Calculated properties

According to HSE06, In_Si defect near the interface between amorphous SiO2 and the amorphous InGaZnO4 beneath it (site in the amorphous SiO2 film, 0.3 Å off interface 2, CN = 4 (O)) (remark: one site in one model; involves a charge at which the stack's own anions bond to each other; this method missed its lab check) has a transition level above valence band of amorphous InGaZnO4 (+1/0) of 0.45 eV, a transition level below conduction band of amorphous InGaZnO4 (+1/0) of 2.18 eV, a transition level above valence band of amorphous SiO2 (+1/0) of 1.59 eV and a transition level below conduction band of amorphous SiO2 (+1/0) of 5.88 eV.